- Rb2ScInCl6 (R-3): HSE06 calculated largest E$_{g}$ near the Fermi energy 4.075 eV, calculated E$_{gap}$ (HOMO-LUMO) 4.075 eV
- chalcopyrite AgInS$_{2}$ (#122), Zr$_\text{In}$ defect, site fraction 1/8: r2SCAN+rVV10 (remark: doubtful: the moment doesn't fit the electron count, so bands are partly filled on this k-mesh) calculated largest E$_{g}$ near the Fermi energy 1.020 eV, calculated E$_{gap}$ (HOMO-LUMO) 0.000 eV [lab value: undoped AgInS2 (tetragonal chalcopyrite, I-42d): band gap = 1.87 eV]
- ZnAlSiN$_{3}$ (#1): DD-r2SCANH calculated largest E$_{g}$ near the Fermi energy 5.570 eV, calculated E$_{gap}$ (HOMO-LUMO) 5.570 eV
- scandium indium oxide (Sc$_{3}$InO$_{6}$) (#148), Pb$_\text{Sc}$ defect (site 1 of 2), site fraction 1/12: PBE0 calculated largest E$_{g}$ near the Fermi energy 2.456 eV, calculated E$_{gap}$ (HOMO-LUMO) 1.693 eV, net spin magnetic moment per cell 1 μ_B, largest local magnetic moment (spin contribution) 0.301 μ_B